First-principles data

When a freestanding 10-cation-layer (010) slab cleaved from bulk C2/m β-Ga₂O₃ (indexed on a 12.2 × 3.0 × 5.8 Å cell, with 3 HCl taken up on each face per 69 Å² cell) is calculated with r²SCAN+rVV10 (remark: not checked against measurements; sensitive to the arrangement of H), the mean bond length of Cl bound to 1 cation (at the face with the higher vacuum level) is 2.19 Å, the mean Bader charge of Cl bound to 1 cation (at the face with the higher vacuum level) is -0.60 e, the mean bond length of O bound to 2 cations (at the face with the higher vacuum level) is 1.83 Å, the mean Bader charge of O bound to 2 cations (at the face with the higher vacuum level) is -1.25 e, the mean bond length of O bound to 3 cations (at the face with the higher vacuum level) is 1.88 Å and the mean Bader charge of O bound to 3 cations (at the face with the higher vacuum level) is -1.28 e.